Zn3SO2 in Cmc2_1, (110)-oriented surface, thickness t = 10.2 Å
functional: AM05
electron affinity: 4.38 eV